Calculated properties

Ba4GeBr4 (space group C2/m), (110) surface, 13.5 Å film | DFT-PBEsol | surface formation energy: 0.44 J/m^2
RhRb2F6 (space group #164), (11-20) slab, 8.8 Å thick film | SevenNet-l3i5 (machine-learned potential) | surface formation energy: 0.29 J/m^2
Ni2Co6Fe (space group #71), (110) slab, 9.3 Å thick film | DFT-r2SCAN | surface formation energy: 2.62 J/m^2
Co2Pt2Ni3 (space group I4/mmm), (101) surface, 7.8 Å film | DFT-PBEsol | surface formation energy: 2.44 J/m^2
CuIrS2 (space group P21/m), (100) surface, 11.8 Å film | vdW-DF2 (remark: doubtful: it includes the strain energy of another functional's geometry) | surface formation energy: 0.63 J/m^2
PbRa2TeO6 (space group #225), (110) slab, 6.2 Å thick film | DFT-HSE06 | surface formation energy: 0.47 J/m^2
Pd2Ca6Ge (space group #189), (10-10) slab, 6.7 Å thick film | DFT-PBEsol | surface formation energy: 0.64 J/m^2
Ni5Mn (space group #65), (010) slab, 10.5 Å thick film | DFT-PBEsol | surface formation energy: 2.66 J/m^2
PdIn2 (space group Fm-3m), (111) surface, 11.0 Å film | HISS (remark: doubtful: it includes the strain energy of another functional's geometry) | surface formation energy: 0.89 J/m^2
Pt8Co (space group #139), (110) slab, 11.7 Å thick film | DFT-PBEsol | surface formation energy: 2.15 J/m^2
SnNi2LaP (space group #129), (100) slab, 6.4 Å thick film | DFT (LDA) (remark: doubtful: it includes the strain energy of another functional's geometry) | surface formation energy: 1.32 J/m^2
NiSn (space group P6/mmm), (10-11) surface, 8.3 Å film | HISS (remark: doubtful: it includes the strain energy of another functional's geometry) | surface formation energy: 1.36 J/m^2
Co3AgCu2 (space group P3m1), (11-20) surface, 3.8 Å film | EAM (force field) | surface formation energy: 1.74 J/m^2
D022 Ni3W, (100) slab, 3.5 Å thick film | DFT-PBEsol | surface formation energy: 3.03 J/m^2
VO2 (space group P-1), (100) surface, 4.6 Å film | DFT-HSE06 (remark: doubtful: it includes the strain energy of another functional's geometry) | surface formation energy: 1.01 J/m^2
Mo3N2 (space group R-3m), (10-11) surface, 4.9 Å film | DFT-HSE06 (remark: doubtful: it includes the strain energy of another functional's geometry) | surface formation energy: 2.59 J/m^2